Simulation summary

Formula & Case & Method & Remark & Result \\
\hline
methylated amorphous SiO2 (a model of SiOCH), with 2.8 Si-CH3 and 1.4 OH per nm² & bis(diethylamino)silane adsorbed, 1.45 nm² cell & transition-state theory on HSE06-D3(BJ)//r2SCAN+rVV10 & not checked against measurements; one patch of a glass that a learned potential made; the slab may have a lower form & molecular desorption activation energy from the local Arrhenius slope at 250 °C 0.99 eV; log10 of the molecular desorption rate constant in s⁻¹ at 150 °C 7.7; log10 of the molecular desorption rate constant in s⁻¹ at 250 °C 9.9; log10 of the molecular desorption rate constant in s⁻¹ at 350 °C 11.5; log10 of the molecular desorption rate constant in s⁻¹ at 450 °C 12.5 \\
clean Mo(110) surface & MoCl5 adsorbed on a full inhibitor layer of diethyl disulfide (bound by Et2S2 → 2 C2H5S*; 2.6 per nm²), cell footprint 1.54 nm² & transition-state theory on rev-vdW-DF2//r2SCAN+rVV10 & not checked against measurements; the adsorbed precursor is ionized, so this holds only at about one per cell; with estimated vibrations & molecular desorption activation energy from the local Arrhenius slope at 400 °C 1.82 eV; log10 of the molecular desorption rate constant in s⁻¹ at 250 °C -0.7; log10 of the molecular desorption rate constant in s⁻¹ at 400 °C 3.2; log10 of the molecular desorption rate constant in s⁻¹ at 550 °C 5.7 \\
Ru(0001)-(2×2)-O (0.25 ML, hcp sites) & tetrakis(ethylmethylamido)hafnium adsorbed, cell footprint 1.01 nm² & transition-state theory on r2SCAN+rVV10 & not checked against measurements; crowded by its periodic images & molecular desorption activation energy from the local Arrhenius slope at 250 °C 2.97 eV; log10(A$_{des}$ / s⁻¹) for molecular desorption at 250 °C 23.4; log10 of the molecular desorption rate constant in s⁻¹ at 150 °C -11.9; log10 of the molecular desorption rate constant in s⁻¹ at 250 °C -5.1; log10 of the molecular desorption rate constant in s⁻¹ at 350 °C -0.6; log10 of the molecular desorption rate constant in s⁻¹ at 450 °C 2.7 \\
clean (100)-oriented TiN surface & benzaldehyde adsorbed, cell footprint 1.16 nm² & transition-state theory on r2SCAN+rVV10 & not checked against measurements & molecular desorption activation energy from the local Arrhenius slope at 250 °C 2.30 eV; log10(A$_{des}$ / s⁻¹) for molecular desorption at 250 °C 19.1; log10 of the molecular desorption rate constant in s⁻¹ at 150 °C -8.3; log10 of the molecular desorption rate constant in s⁻¹ at 250 °C -3.0; log10 of the molecular desorption rate constant in s⁻¹ at 350 °C 0.5; log10 of the molecular desorption rate constant in s⁻¹ at 450 °C 3.0 \\
bare amorphous HfO2 & MoCl5 adsorbed on a full inhibitor layer of aniline (bound by aniline → C6H6N* + H*; 1.7 per nm²), 1.19 nm² cell & transition-state theory on HSE06-D3(BJ)//r2SCAN+rVV10 & not checked against measurements; one patch of a glass that a learned potential made; with estimated vibrations & molecular desorption activation energy from the local Arrhenius slope at 400 °C 2.71 eV; log10 of the molecular desorption rate constant in s⁻¹ at 250 °C -7.3; log10 of the molecular desorption rate constant in s⁻¹ at 400 °C -1.4; log10 of the molecular desorption rate constant in s⁻¹ at 550 °C 2.3 \\
clean Cu(111) surface & C6H6 adsorbed, cell footprint 0.88 nm² & transition-state theory on r2SCAN+rVV10 & - & molecular desorption activation energy from the local Arrhenius slope at 250 °C 0.70 eV; log10(A$_{des}$ / s⁻¹) for molecular desorption at 250 °C 14.9; log10 of the molecular desorption rate constant in s⁻¹ at 150 °C 6.5; log10 of the molecular desorption rate constant in s⁻¹ at 250 °C 8.2; log10 of the molecular desorption rate constant in s⁻¹ at 350 °C 9.2; log10 of the molecular desorption rate constant in s⁻¹ at 450 °C 10.0 \\
amorphous Al$_2$O$_3$ with 7.2 OH/nm² & MoCl5 adsorbed on a full inhibitor layer of (dimethylamino)dimethyl(octyl)silane (bound by SiMe2(nOct)(NMe2) + H* → SiC10H23* + C2H7N; 2.7 per nm²), less one molecule per cell,, cell footprint 1.11 nm² & transition-state theory on rev-vdW-DF2//r2SCAN+rVV10 & not checked against measurements; energies may be too low, as the slab itself rearranged; it binds more strongly between the inhibitors; one patch of a glass that a learned potential made; rates may be too high at low temperature; the slab has a lower form; with estimated vibrations & molecular desorption activation energy from the local Arrhenius slope at 400 °C 0.60 eV; log10 of the molecular desorption rate constant in s⁻¹ at 250 °C 10.7; log10 of the molecular desorption rate constant in s⁻¹ at 400 °C 12.0; log10 of the molecular desorption rate constant in s⁻¹ at 550 °C 12.8 \\
amorphous TiO2 with 4.1 OH per nm² & bis(ethylcyclopentadienyl)ruthenium adsorbed on a full inhibitor layer of acetic acid (bound by AcOH + OH* → C2H3O2* + H2O; 4.1 per nm²), less one molecule per cell,, 1.46 nm² cell & transition-state theory on r2SCAN+rVV10 & not checked against measurements; one patch of a glass that a learned potential made; with estimated vibrations & molecular desorption activation energy from the local Arrhenius slope at 250 °C 0.99 eV; log10(A$_{des}$ / s⁻¹) for molecular desorption at 250 °C 18.2; log10 of the molecular desorption rate constant in s⁻¹ at 150 °C 6.4; log10 of the molecular desorption rate constant in s⁻¹ at 250 °C 8.7; log10 of the molecular desorption rate constant in s⁻¹ at 350 °C 10.2 \\
bare W(110) & acetylacetone (enol) adsorbed, 1.13 nm² cell & transition-state theory on r2SCAN+rVV10 & - & molecular desorption activation energy from the local Arrhenius slope at 250 °C 3.15 eV; log10(A$_{des}$ / s⁻¹) for molecular desorption at 250 °C 20.7; log10 of the molecular desorption rate constant in s⁻¹ at 150 °C -16.9; log10 of the molecular desorption rate constant in s⁻¹ at 250 °C -9.7; log10 of the molecular desorption rate constant in s⁻¹ at 350 °C -4.8; log10 of the molecular desorption rate constant in s⁻¹ at 450 °C -1.3 \\
amorphous Si$_3$N$_4$, surface groups: 4.3 NH$_2$/nm² + 4.3 NH/nm² & Si2Cl6 adsorbed, cell footprint 1.16 nm² & transition-state theory on ωB97M-V//r2SCAN+rVV10 & not checked against measurements; includes a surface proton's move; one patch of a glass that a learned potential made; the slab has a lower form & molecular desorption activation energy from the local Arrhenius slope at 250 °C 1.26 eV; log10 of the molecular desorption rate constant in s⁻¹ at 150 °C 4.2; log10 of the molecular desorption rate constant in s⁻¹ at 250 °C 7.0; log10 of the molecular desorption rate constant in s⁻¹ at 350 °C 9.0; log10 of the molecular desorption rate constant in s⁻¹ at 450 °C 10.3 \\
hydroxylated m-ZrO$_2$(-111) with 4.5 × 10¹⁴ bridging OH/cm² & HfCl4 adsorbed, cell footprint 1.33 nm² & transition-state theory on optB88-vdW//r2SCAN+rVV10 & not checked against measurements; includes a rearrangement of the surface & molecular desorption activation energy from the local Arrhenius slope at 250 °C 3.04 eV; log10 of the molecular desorption rate constant in s⁻¹ at 150 °C -18.9; log10 of the molecular desorption rate constant in s⁻¹ at 250 °C -12.0; log10 of the molecular desorption rate constant in s⁻¹ at 350 °C -7.3; log10 of the molecular desorption rate constant in s⁻¹ at 450 °C -3.9 \\
bare C54 TiSi$_2$(001) surface & HfCl4 adsorbed on a full inhibitor layer of butanal (bound by butanal → C4H7O* + H*; 3.8 per nm²), less one molecule per cell,, cell footprint 1.57 nm² & transition-state theory on r2SCAN+rVV10 & not checked against measurements; the inhibitors move aside, over an unknown barrier; the slab has a lower form; with estimated vibrations & molecular desorption activation energy from the local Arrhenius slope at 250 °C 1.61 eV; log10(A$_{des}$ / s⁻¹) for molecular desorption at 250 °C 17.6; log10 of the molecular desorption rate constant in s⁻¹ at 150 °C -1.6; log10 of the molecular desorption rate constant in s⁻¹ at 250 °C 2.1; log10 of the molecular desorption rate constant in s⁻¹ at 350 °C 4.6 \\
Cu2O(100) with 5.6 bridging OH per nm² (a model of copper's native oxide), carrying the product of Mo(CO)6 → Mo(CO)5* + CO & H2 adsorbed, cell footprint 1.43 nm² & transition-state theory on optB88-vdW//r2SCAN+rVV10 & not checked against measurements & molecular desorption activation energy from the local Arrhenius slope at 250 °C 0.01 eV; log10 of the molecular desorption rate constant in s⁻¹ at 150 °C 11.9; log10 of the molecular desorption rate constant in s⁻¹ at 250 °C 11.9; log10 of the molecular desorption rate constant in s⁻¹ at 350 °C 11.9; log10 of the molecular desorption rate constant in s⁻¹ at 450 °C 11.9 \\
amorphous MoO3 with 4.1 OH per nm² (a model of molybdenum's native oxide) & tetrakis(dimethylamido)hafnium adsorbed on a full inhibitor layer of (dimethylamino)trimethylsilane (bound by SiMe3(NMe2) + H* → SiC3H9* + C2H7N; 2.7 per nm²), less one molecule per cell,, 1.46 nm² cell & transition-state theory on optB88-vdW//r2SCAN+rVV10 & not checked against measurements; its electronic state is in doubt; one patch of a glass that a learned potential made; with estimated vibrations & molecular desorption activation energy from the local Arrhenius slope at 250 °C 1.59 eV; log10 of the molecular desorption rate constant in s⁻¹ at 150 °C 0.9; log10 of the molecular desorption rate constant in s⁻¹ at 250 °C 4.6; log10 of the molecular desorption rate constant in s⁻¹ at 350 °C 7.0 \\
bare Si$_{0.5}$Ge$_{0.5}$(100) in the p(2×2) buckled-dimer reconstruction & SiCl4 adsorbed, cell footprint 1.22 nm² & transition-state theory on rev-vdW-DF2//r2SCAN+rVV10 & not checked against measurements; one random arrangement of the alloy & molecular desorption activation energy from the local Arrhenius slope at 250 °C 0.31 eV; log10 of the molecular desorption rate constant in s⁻¹ at 150 °C 11.9; log10 of the molecular desorption rate constant in s⁻¹ at 250 °C 12.6; log10 of the molecular desorption rate constant in s⁻¹ at 350 °C 13.1 \\